{"formula": "a-Al₂O₃ (7.2 OH/nm²)", "case": "reaction GeCl4 → GeCl3* + Cl*, lateral cell area 1.11 nm², under 10 Pa of gas", "xc": "transition-state theory on rev-vdW-DF2//r²SCAN+rVV10", "remark": "this method missed its lab check on sticking probabilities; a lower path may exist; a product has no bond to the surface, and might desorb; includes a surface proton's move; one patch of a glass that a learned potential made; the product can fall back, so it assumes a further step that takes 1 s; the saddle may be that of another motion; the slab has a lower form; with estimated vibrations", "log10 of the net rate per site in s⁻¹ at 150 °C, ignoring competing reactions": -3.3, "log10 of the net rate per site in s⁻¹ at 250 °C, ignoring competing reactions": -5.1, "log10 of the net rate per site in s⁻¹ at 350 °C, ignoring competing reactions": -6.5, "log10 of the net rate per site in s⁻¹ at 450 °C, ignoring competing reactions": -7.5}